Simulation summary

Crystal; Symmetry; System; Functional; M_tot per cell [μB]; Maximum atom-resolved spin moment [μB]
AgNCO; Cmcm; neutral N vacancy, 32-atom cell; r²SCAN+D3(BJ); 1; 0.143